* Fr5CuO2Se (P4/mmm): r2SCAN+rVV10 copper 3d occupation number per atom 9.5, centroid of the occupied Cu 3d PDOS (E_VBM = 0) -1.99 eV, oxygen 2p occupation number per atom 5.3, centroid of the occupied O 2p PDOS (E_VBM = 0) -2.27 eV, selenium 4p occupation number per atom 5.3, centroid of the occupied Se 4p PDOS (E_VBM = 0) -1.56 eV
* Ba2Ag3P4 (Ibam): DFT (r2SCAN) real part of the dielectric function at 633 nm 11, dielectric loss factor ε″ at 633 nm wavelength 5.1
* Rb3CaNp2O9 (P3m1): r2SCAN+U energy above hull (E_hull) 58 meV/atom, theoretical density 6.28 g/cm^3
* Sr4CoO6 (R-3c): r2SCAN+U cobalt 3d occupation number per atom 7.0, centroid of the occupied Co 3d PDOS (E_VBM = 0) -3.40 eV, oxygen 2p occupation number per atom 5.2, centroid of the occupied O 2p PDOS (E_VBM = 0) -1.69 eV